Calculated properties

optPBE-vdW gives a Hf-on-Ti substitution in B19 TiAu (1 in 16) a density of states within about 0.4 eV of the Fermi level of 0.979 states/eV per atom, a spin polarisation near the Fermi level of 14.79 %, a net spin moment of the cell of 14.14 μB and a largest spin moment on one atom of 0.752 μB.
r2SCAN gives a Sc-on-Ta substitution in Ta2W3Mo2 [C2/m] (25% Sc) a density of states within about 0.4 eV of the Fermi level of 0.524 states/eV per atom.
PET-OMat-S (machine-learned potential) gives Sc6Ru5Sn [Immm] a volume of 17.4 Å³ per atom.
HSE06 predicts that a (110)-oriented surface of YPdAuIn [F-43m] (7.2 Å film) (remark: doubtful: it includes the strain energy of another functional's geometry) has a surface energy of 1.00 J/m².
r²SCAN+rVV10 predicts that a Sb-on-Te substitution in ordered Cs1.5Rb0.5Te [P-4m2] (1 in 8) has a theoretical widest gap near the Fermi level of 0.806 eV and a theoretical gap between filled and empty levels of 0.502 eV.
r²SCAN+D3(BJ) predicts that TiGeTe4 [Cmc21] has a hole mass (harmonic mean over directions) of 0.492 m_e.
r2SCAN gives a neutral Ca vacancy defect (20-fold site) in Ca3PtZn8 [R-3m] (48-atom cell) a density of states within about 0.4 eV of the Fermi level of 0.419 states/eV per atom.
r²SCAN+rVV10 predicts that a (110)-oriented surface of VSnS4 [Imma] (7.4 Å film) has a theoretical band gap of 0.00 eV.